First-principles data

Compound & System & Method & Remark & Result \\
\hline
amorphous SiO$_2$ with 4.1 OH per 100 Å² of surface & MoO2Cl2 adsorbed on a full inhibitor layer of acetylacetone (enol) (bound by Hacac → C5H7O2* + H*; 0.7 per nm²), 1.45 nm² periodic slab model & r2SCAN+rVV10 & one patch of a glass that a learned potential made; the slab has a lower form & shortest distance from the molecule's O to the surface's H 1.96 Å; height of the precursor's Mo above the undisturbed layer's top heavy atom -2.4 Å; net Bader charge of the adsorbed molecule 0.00 e \\
amorphous Si$_3$N$_4$ film surface with NH$_2$ and NH site densities of 4.3 and 4.3 nm⁻², respectively & MoO2Cl2 adsorbed on a full inhibitor layer of pinacolborane (bound by HBpin + H* → BC6H12O2* + H2; 1.7 per nm²), less one molecule per cell,, 1.16 nm² periodic slab model & r2SCAN+rVV10 & one patch of a glass that a learned potential made; the slab has a lower form & shortest distance from the molecule's O to the surface's H 2.12 Å; shortest distance from the molecule's Mo to the surface's N 2.25 Å; height of the precursor's Mo above the undisturbed layer's top heavy atom -3.0 Å; net Bader charge of the adsorbed molecule -0.25 e \\